First-principles data

Calculations on an O atom (bonded to 2 In and 1 Ga; 2.72 Å from the defect) at an O vacancy holding two H (charge +2; as one H on metal and a hydroxyl; the missing O was bonded to 4 In; nearest metals In at 2.3 Å, In at 2.3 Å, In at 2.3 Å, In at 2.6 Å and Ga at 3.6 Å) in low-density a-InGaZnO4 model with ρ = 5.53 g·cm⁻³ with DFT-r2SCAN (remark: such values missed their lab check; a learned potential made the glass) yield a ¹⁷O QCC (C_Q) of 5.15 MHz and an EFG asymmetry parameter η of 0.18.